First-principles data

When gaseous LaBr2 (name: lanthanum dibromide) is calculated with ωB97X-D3(BJ), the ZPE correction is 0.033 eV.